According to PET-OMat-S (machine-learned potential), NbW2Mo4 in I4mm has a bulk modulus of 250 GPa.
At the DFT-HSE06 level, Nb2NiO6 in Cmmm (remark: not the ground state) shows a calculated band gap of 2.87 eV. As measured, Nb2NiO6 (columbite-type orthorhombic, Pbcn) has a band gap of 2.2 eV.
At the PET-OMAD-S (machine-learned potential) level, InZr3N2 in P63/mmc (at 4 gigapascals) shows a volume of 14.9 Å³ per atom.
According to PET-OMAD-S (machine-learned potential), Zn6Ta7 in R-3m has an elastic constant C44 of 77.52 GPa, a Poisson's ratio (Hill average) of 0.301, a longitudinal speed of sound in a polycrystal of 4.541 km/s, a transverse speed of sound in a polycrystal of 2.421 km/s and an elastic Debye temperature of 322.9 K.
According to DFT-r2SCAN, MoCo3 in P4/mmm has a net moment of 1.18 μB per atom.
At the DFT-r2SCAN level, ZnAuCsSe2 in Cmme shows a hole mass (harmonic mean over directions) of 0.717 m_e.
At the HSE12s+SOC level, Ni5RuSi6 in Pmm2 shows a volume of 11.5 Å³ per atom.
At the MACE-MPA-0 (machine-learned potential) level, ZrSc2Sr3O9 in P-3m1 (remark: without LO-TO splitting) shows a top optical phonon of 713 cm⁻¹.